Calculated properties

r2SCAN run on VB in No. 62 finished: bare plasma frequency ωpl = 3.57 eV, root mean square (RMS) electron velocity on the Fermi surface = 4.32 ×10⁵ m/s, ρ0λ product = 17.4 ×10⁻¹⁶ Ω m², ωp,min = 3.22 eV, highest plasma frequency ωp in any direction = 3.91 eV, resistivity–mean free path product along the best axis = 15.5 ×10⁻¹⁶ Ω m²
r2SCAN run on Sr2MgAu2 in No. 127 finished: bare plasma frequency ωpl = 4.30 eV, root mean square (RMS) electron velocity on the Fermi surface = 6.16 ×10⁵ m/s, ρ0λ product = 17.7 ×10⁻¹⁶ Ω m², ωp,min = 3.64 eV, highest plasma frequency ωp in any direction = 4.59 eV, resistivity–mean free path product along the best axis = 16.1 ×10⁻¹⁶ Ω m²
r2SCAN run on Sc2MgPd9 in No. 123 finished: bare plasma frequency ωpl = 4.52 eV, root mean square (RMS) electron velocity on the Fermi surface = 4.01 ×10⁵ m/s, ρ0λ product = 11.5 ×10⁻¹⁶ Ω m², ωp,min = 3.72 eV, highest plasma frequency ωp in any direction = 4.86 eV, resistivity–mean free path product along the best axis = 10.4 ×10⁻¹⁶ Ω m²
r2SCAN run on MnNi2Cu in No. 123 finished: bare plasma frequency ωpl = 5.61 eV, root mean square (RMS) electron velocity on the Fermi surface = 4.17 ×10⁵ m/s, ρ0λ product = 9.83 ×10⁻¹⁶ Ω m², ωp,min = 5.41 eV, highest plasma frequency ωp in any direction = 5.71 eV, resistivity–mean free path product along the best axis = 9.11 ×10⁻¹⁶ Ω m²
r2SCAN run on NiRuZnAl in No. 216 finished: bare plasma frequency ωpl = 5.55 eV, root mean square (RMS) electron velocity on the Fermi surface = 6.47 ×10⁵ m/s, ρ0λ product = 10.9 ×10⁻¹⁶ Ω m²
r2SCAN run on V8WMo4 in No. 8 finished: bare plasma frequency ωpl = 3.43 eV, root mean square (RMS) electron velocity on the Fermi surface = 2.64 ×10⁵ m/s, ρ0λ product = 12.6 ×10⁻¹⁶ Ω m², ωp,min = 2.67 eV, highest plasma frequency ωp in any direction = 4.48 eV, resistivity–mean free path product along the best axis = 8.08 ×10⁻¹⁶ Ω m²
r2SCAN run on RhIrPt2 in No. 25 finished: bare plasma frequency ωpl = 6.59 eV, root mean square (RMS) electron velocity on the Fermi surface = 4.39 ×10⁵ m/s, ρ0λ product = 5.38 ×10⁻¹⁶ Ω m², ωp,min = 5.90 eV, highest plasma frequency ωp in any direction = 6.96 eV, resistivity–mean free path product along the best axis = 4.76 ×10⁻¹⁶ Ω m²
r2SCAN run on Y3Co2Ge4 in No. 12 finished: bare plasma frequency ωpl = 2.13 eV, root mean square (RMS) electron velocity on the Fermi surface = 2.68 ×10⁵ m/s, ρ0λ product = 31.8 ×10⁻¹⁶ Ω m², ωp,min = 1.67 eV, highest plasma frequency ωp in any direction = 2.49 eV, resistivity–mean free path product along the best axis = 24.6 ×10⁻¹⁶ Ω m²
r2SCAN run on Ca2Pd4InSn3 in No. 115 finished: bare plasma frequency ωpl = 5.09 eV, root mean square (RMS) electron velocity on the Fermi surface = 6.67 ×10⁵ m/s, ρ0λ product = 13.1 ×10⁻¹⁶ Ω m², ωp,min = 4.08 eV, highest plasma frequency ωp in any direction = 5.53 eV, resistivity–mean free path product along the best axis = 10.9 ×10⁻¹⁶ Ω m²
r2SCAN+rVV10 run on Y2ZnBi4 in No. 115 finished: bare plasma frequency ωpl = 4.88 eV, root mean square (RMS) electron velocity on the Fermi surface = 9.99 ×10⁵ m/s, ρ0λ product = 22.2 ×10⁻¹⁶ Ω m², ωp,min = 2.78 eV, highest plasma frequency ωp in any direction = 5.64 eV, resistivity–mean free path product along the best axis = 17.3 ×10⁻¹⁶ Ω m²
r2SCAN run on MnNi2PdN in No. 123 finished: bare plasma frequency ωpl = 4.15 eV, root mean square (RMS) electron velocity on the Fermi surface = 3.70 ×10⁵ m/s, ρ0λ product = 11.4 ×10⁻¹⁶ Ω m², ωp,min = 4.04 eV, highest plasma frequency ωp in any direction = 4.35 eV, resistivity–mean free path product along the best axis = 10.6 ×10⁻¹⁶ Ω m²
r2SCAN run on LaRh2Sn2 in No. 139 finished: bare plasma frequency ωpl = 3.66 eV, root mean square (RMS) electron velocity on the Fermi surface = 4.43 ×10⁵ m/s, ρ0λ product = 17.7 ×10⁻¹⁶ Ω m², ωp,min = 3.12 eV, highest plasma frequency ωp in any direction = 4.56 eV, resistivity–mean free path product along the best axis = 12.7 ×10⁻¹⁶ Ω m²
r2SCAN run on HfZrZn in No. 69 finished: bare plasma frequency ωpl = 2.84 eV, root mean square (RMS) electron velocity on the Fermi surface = 2.82 ×10⁵ m/s, ρ0λ product = 19.3 ×10⁻¹⁶ Ω m², ωp,min = 2.59 eV, highest plasma frequency ωp in any direction = 3.24 eV, resistivity–mean free path product along the best axis = 17.2 ×10⁻¹⁶ Ω m²
r2SCAN run on Fe5IrAl6 in No. 65 finished: bare plasma frequency ωpl = 2.63 eV, root mean square (RMS) electron velocity on the Fermi surface = 3.26 ×10⁵ m/s, ρ0λ product = 28.3 ×10⁻¹⁶ Ω m², ωp,min = 2.17 eV, highest plasma frequency ωp in any direction = 2.97 eV, resistivity–mean free path product along the best axis = 23.4 ×10⁻¹⁶ Ω m²
r2SCAN run on La3Ir2PdSn3 in No. 189 finished: bare plasma frequency ωpl = 2.96 eV, root mean square (RMS) electron velocity on the Fermi surface = 4.27 ×10⁵ m/s, ρ0λ product = 26.6 ×10⁻¹⁶ Ω m², ωp,min = 2.35 eV, highest plasma frequency ωp in any direction = 3.92 eV, resistivity–mean free path product along the best axis = 15.8 ×10⁻¹⁶ Ω m²
r2SCAN run on La5CoGe2 in Pbam finished: bare plasma frequency ωpl = 1.83 eV, root mean square (RMS) electron velocity on the Fermi surface = 2.60 ×10⁵ m/s, ρ0λ product = 40.4 ×10⁻¹⁶ Ω m², ωp,min = 1.70 eV, highest plasma frequency ωp in any direction = 2.03 eV, resistivity–mean free path product along the best axis = 35.4 ×10⁻¹⁶ Ω m²